Simulation summary

## 3C-SiC (F-43m, no. 216), nickel substitutional on silicon, 3C polytype, charge -1, spin 3/2, about Td symmetry, nucleus: Si with 4 C at 1.88 to 1.89 Å, 6.16 Å from the atom with the most spin, mean of 12 alike
DD-PBE0 on HSE06 geometries results
remark: the isotropic part lacks core polarization
isotropic hyperfine constant a(²⁹Si): -0.42 MHz
²⁹Si anisotropic HFCC A<sub>aniso</sub> (A∥ = A<sub>iso</sub> + 2A_aniso): -0.18 MHz

## Ta2C (P-3m1), Nb on Ta's site
RPBE on r²SCAN geometries results
remark: not checked against measurements
Nb impurity formation energy, referenced to bulk Nb and bulk Ta: 0.15 eV

## cleavage of Si<sub>3</sub>H<sub>8</sub>* into SiH<sub>3</sub>SiHSiH<sub>3</sub>* + H* on a tetragonal MoSi<sub>2</sub>(112) slab terminated by Si and pre-covered by 2.4 (CH<sub>3</sub>)<sub>3</sub>CN per nm², supercell area of 1.65 nm²
optB88-vdW//rev-vdW-DF2 results
remark: the same calculation in rev-vdW-DF2 missed its lab check on clean surfaces' barriers; the barrier may be too low, as DFT didn't follow the whole path
forward activation barrier from the adsorbed reactant: 0.81 eV
transition-state energy referenced to the vapor-phase reactant: 0.25 eV

## Si, nickel–nitrogen complex (Ni<sub>i</sub>–N<sub>Si</sub>), total spin moment of 0 μB in the +1 charge state and 1 μB in the 0 charge state, with a metastable structure in the 0 charge state
HISS results
remark: this method missed its lab check
ε(+/0) − E<sub>v</sub>: 0.51 eV
E<sub>c</sub> − ε(+/0): 0.91 eV

## rutile TiO<sub>2</sub>, vacancy–magnesium complex (V<sub>O</sub>–Mg<sub>Ti</sub>), charge -1, spin 1/2, about C1 symmetry, nucleus: Ti with 6 O at 1.92 to 2.00 Å, 3.58 Å from the atom with the most spin, mean of 2 alike
DFT-HSE06 results
remark: hardly checked against measurements for such a metal; much of the isotropic part may be the PAW potential's error; the orbital term is left out, and may be large
A<sub>iso</sub>(⁴⁷Ti): -2.30 MHz

## W(110)/a-Al<sub>2</sub>O<sub>3</sub>/W(110) (+6.2 O/nm²), Al atom (bonded to 4 O at 1.75 to 1.91 Å and 1 F at 1.81 Å; bonded to the added F; 3.0 Å into the amorphous Al2O3 from the electrode's outer plane) at F on O's site (1.8 Å into the amorphous Al2O3 from the electrode's outer plane) in a stack
LAK ΔSCF on r²SCAN geometries results
remark: atoms' shifts narrowly missed their lab check; one small model of the interface; the stack has a lower, rebuilt form; includes a wider rearrangement of the stack; atoms move off their sites; the frozen core made Al's shifts 12% off in test molecules
ΔE<sub>B</sub>(Al 2p) relative to the same atom in the defect-free system: 0.05 eV

## polar orthorhombic (Pca21) ZrO2 with N on 3.12% of the anion sites and compensating vacancies on 1.56% of the O sites, clamped to the polar phase's (001) plane at 0% biaxial strain, in its own lowest orientation, Zr32O61N2 cell
r²SCAN+rVV10 results
mean Zr charge state from Bader partitioning, positive for electron loss: 2.67 e
mean O charge state from Bader partitioning, positive for electron loss: -1.35 e
mean N charge state from Bader partitioning, positive for electron loss: -1.69 e

## InP, hydrogen–boron complex (H<sub>i</sub>–B<sub>In</sub>), charge +1, C3v symmetry, local vibrational mode: the 3rd highest of 10, a bend or wag of H across its bond to P, 2-fold degenerate
DFT-r2SCAN results
H→D isotope shift of the defect's harmonic vibrational frequency: -143.0 cm⁻¹
harmonic H/D frequency ratio with the defect's H replaced by D: 1.340

## GaAs, vacancy–silicon complex (V<sub>As</sub>–Si<sub>As</sub>), μ<sub>tot</sub>(q = 0) = 0 μB, μ<sub>tot</sub>(q = -1) = 1 μB
DD-r²SCAN results
remark: one charge is never the lowest (negative U)
mass-weighted displacement ΔQ between charge states 0 and -1: 5.32 amu^½ Å
maximum atomic displacement between charge states 0 and -1: 0.58 Å

## H_i near the interface of Al<sub>0.25</sub>Ga<sub>0.75</sub>As grown pseudomorphically on GaAs(001), interface 1, 5.7 Å into the GaAs, charge-dependent bonding: 1 As + 1 Ga (q = +1), 1 Ga (q = -1)
DFT-HSE06 results
remark: one site in one model; a metastable level; this method missed its lab check
optical (vertical) defect level for charge +1 → 0, referenced to the valence band edge of GaAs: 1.48 eV
ionic relaxation energy in charge state 0 after a vertical transition from charge state +1: 0.24 eV
optical (vertical) defect level for charge 0 → +1, referenced to the valence band edge of GaAs: 0.88 eV
ionic relaxation energy in charge state +1 after a vertical transition from charge state 0: 0.36 eV
mass-weighted displacement ΔQ between charge states +1 and 0: 2.9 amu^½ Å

## BCl<sub>3</sub> on the fully Ge–H terminated Ge(110) surface, coverage 0.74 × 10¹⁴ cm⁻², molecular state
r²SCAN+rVV10 results
surface preparation energy (distortion to the adsorption geometry): 0.01 eV
ΔE<sub>def</sub> of the adsorbate: 0.00 eV
interaction energy of adsorbate and substrate frozen in their adsorbed geometries: -0.29 eV
E<sub>ads</sub>,nl (nonlocal dispersion part of the adsorption energy): -0.20 eV
change in vibrational zero-point energy (ZPE) due to adsorption: 0.01 eV
highest harmonic vibrational frequency of the adsorbate: 942 cm⁻¹

## rutile GeO<sub>2</sub>, nickel substitutional on germanium, μ<sub>tot</sub>(q = 0) = 0 μB, μ<sub>tot</sub>(q = -1) = 1 μB
DFT-r2SCAN results
remark: such energies were too low in their lab check
vertical luminescence energy for conduction-band electron capture, initial defect charge 0: 0.74 eV
vertical electron photoionization energy of the defect in charge state -1: 2.45 eV
vertical emission energy for radiative hole capture at charge state -1: 0.06 eV
E<sub>abs</sub> for hole photoemission to the valence band from q = 0 (vertical): 1.76 eV